{"formula": "In-site-doped InSb (F-43m) with 2.3×10²⁰ Si atoms per cm³ (1.56% of that sublattice)", "case": "periodically arranged neutral impurities, cell dimensions from r2SCAN+rVV10 for the undoped crystal, no spin-orbit interaction", "xc": "LAK on r²SCAN geometries", "remark": "not checked against measurements; the band is ill-defined at some k-points", "relative band velocity at E_F (doped/undoped, with the dopant-array band-folding correction)": 1, "unfolded spectral weight at the Fermi wave vector k_F [%]": 94, "Si band character at E_F [%]": 2.2, "wavefunction weight of the undoped band on the replaced atom at k_F [%]": 0.8}
{"formula": "MgF2 (magnesium difluoride)", "sg": "#136", "case": "rutile type, tensile loading in the [001] direction, transverse and shear stresses relaxed", "xc": "r²SCAN", "minimum phonon frequency over q-points commensurate with a small supercell at a tensile strain of 15% (excluding acoustic modes at Γ, imaginary given as negative) [THz]": 2.78, "minimum phonon frequency over q-points commensurate with a small supercell at a tensile strain of 17.5% (excluding acoustic modes at Γ, imaginary given as negative) [THz]": 1.99}
{"formula": "wurtzite beryllia", "sg": "#186", "case": "B atom occupying a Be lattice site, net spin moment: 0 μB for charge -1, 1 μB for charge -2", "xc": "DD-r²SCAN", "remark": "it has rearranged away from the named sites; one charge is never the lowest (negative U)", "(-/2-) defect level above the top of the valence band [eV]": 9.93, "(-/2-) defect level below the bottom of the conduction band [eV]": 1.78}
{"formula": "amorphous In-Ga-Zn oxide (In:Ga:Zn = 3:2:1)", "case": "O atom (bonded to 3 In and 1 Zn; 1.79 Å from the defect) at interstitial H (charge +1; as a hydroxyl; nearest metals In at 2.3 Å, In at 2.5 Å, In at 2.6 Å, Zn at 2.7 Å and In at 2.8 Å)", "xc": "HSE06 on r²SCAN geometries", "remark": "such values missed their lab check; a learned potential made the glass", "C_Q(¹⁷O) [MHz]": 2.90}